| compound | system | functional | remark | ²H quadrupole coupling constant C_Q [MHz] | quadrupolar asymmetry parameter η$_Q$ |
|---|---|---|---|---|---|
| amorphous InGaZnO4 (cooled at 270 K/ps) | H atom (neighbours Zn at 1.63 Å (which has 3 O), Zn at 1.70 Å (4 O); nearest O at 2.74 and 2.79 Å) at an O vacancy holding two H (charge +2; as one H on metal and a hydroxyl; the missing O was bonded to 2 In and 2 Zn; nearest metals Zn at 1.7 Å, Zn at 1.9 Å, In at 2.9 Å, In at 3.4 Å and Ga at 3.5 Å) | HSE06 on r2SCAN geometries | such values missed their lab check, which had only other elements; a learned potential made the glass; includes a lasting rearrangement of the glass | 0.065 | 0.46 |